First-principles data

HSE run on RhPd3Zn4 (P4/mmm) finished: bulk modulus K = 157 GPa
PET-OMat-S (machine-learned potential) run on cesium gold iodide Cs3Au2I (Immm) finished: bulk modulus K = 7 GPa
GGA-PBEsol run on LiRb2TeF (P4/mmm) finished: bulk modulus K = 23 GPa
MACE-MPA-0 (machine-learned potential) run on AlIn5SbAs5 (P1) finished: bulk modulus K = 42 GPa
PET-MAD-S 1.6 (machine-learned potential) run on Fr2KInH2F4 (I4/mmm) finished: bulk modulus K = 30 GPa
GGA-PBEsol run on lutetium niobium nitride LuNbN2 (P63/mmc) finished: bulk modulus K = 266 GPa
GGA-PBEsol run on Ag2ZnGeS4 (I-42m) finished: bulk modulus K = 70 GPa
r²SCAN run on Mg4HfGe3O12 (P-1) finished: bulk modulus K = 204 GPa
vdW-DF-cx run on potassium thallium tin bromide KTlSn2Br6 (R3) (remark: doubtful: it relaxed to a cell whose proportions differ from the given one's by over 8%) finished: bulk modulus K = 18 GPa
MACE-MPA-0 (machine-learned potential) run on intermetallic Ni2AuSn2 (P3m1) finished: bulk modulus K = 116 GPa
r²SCAN run on zinc-blende CdSe finished: bulk modulus K = 52 GPa [measured: CdSe (P63mc): bulk modulus 53 GPa]
GGA-PBEsol run on intermetallic Ti3Ru (Cmcm) finished: bulk modulus K = 160 GPa
PET-MAD-S 1.6 (machine-learned potential) run on In4P3As (P3m1) finished: bulk modulus K = 63 GPa
SevenNet-0 (machine-learned potential) run on WTiV2C4 (Pmm2) finished: bulk modulus K = 308 GPa
HSE run on Ga4PNSb2 (Amm2) finished: bulk modulus K = 72 GPa
PET-OMat-S (machine-learned potential) run on intermetallic SrCaCu2 (Amm2) finished: bulk modulus K = 31 GPa